First-principles data

Calculations on the (10-10) surface of Li3PrSb2 in P-3m1 (3.9 Å film) with GGA-PBEsol yield a magnetic moment of 0.3 μB per atom.
Calculations on Co3FeMo in #1 with GGA-PBEsol (remark: doubtful: it relaxed to a cell whose proportions differ from the given one's by over 8%) yield a magnetic moment of 1.0 μB per atom.
Calculations on Mg3HfMn2N6 in C2/m with HSE06 (remark: not the ground state) yield a magnetic moment of 0.5 μB per atom.
With GGA-PBEsol, we obtain for AlCoIrHf in #119 a magnetic moment of 0.2 μB per atom.
With PBEsol+SOC, we obtain for the IrMnCrSi(110) surface in #216 (film 4.1 angstroms in thickness) a magnetic moment of 1.9 μB per atom.
Calculations on the NiPt4Fe5(110) surface in #47 (film 4.3 angstroms in thickness) with GGA-PBEsol yield a magnetic moment of 1.8 μB per atom.
With AM05, we obtain for the Zn6MnMg(010) surface in #38 (film 12.4 angstroms in thickness) a magnetic moment of 0.3 μB per atom.
With LDA, we obtain for the Co2RhMo(11-20) surface in #156 (film 6.6 angstroms in thickness) a magnetic moment of 0.8 μB per atom.